gaseous YCp2(SiH3)⁺, doublet, rearranged, cation of: bis(cyclopentadienyl)(silyl)yttrium by ωB97X-D3(BJ) → shortest yttrium–carbon distance 2.548 Å, distance between Y and Si 2.986 Å